rev-vdW-DF2//r²SCAN+rVV10 predicts that HfCp2Me2 adsorbed on dried amorphous SiO2, with strained, exposed Si and 1.4 free OH per nm² (coverage 0.69 per nm², reacted: split into HfC11H13 (on O) and CH3 (on Si), 1 Hf-C bond opened) (remark: the same calculation in r2SCAN+rVV10 missed its lab check; one small patch, and a learned potential made the glass; the surface is metastable, as it has a lower form; other products may be lower) has a reactive adsorption energy from the gas (negative if exothermic) of -4.04 eV.
HSE06-D3//r²SCAN+rVV10 predicts that Si₂H₆ on Si(100)-(2×1) bearing an OH–H pair on every dimer in the same-side (non-alternating) arrangement along the row (coverage 0.85 per nm², reacted: split into SiH3 (on Si) and SiOH4 (with OH from the surface, unbound), 1 Si-Si bond opened) (remark: not checked against measurements; other products may be lower) has a reactive adsorption energy from the gas (negative if exothermic) of -1.02 eV.